Compound  Space group  Method  Mean Bader basin volume (La) [Å³]  Mean Bader basin volume (Rh) [Å³]  Mean Bader basin volume (Br) [Å³]
La₆RhBr₁₀  P1̄, triclinic  r2SCAN+rVV10  24.1  36.3  40.7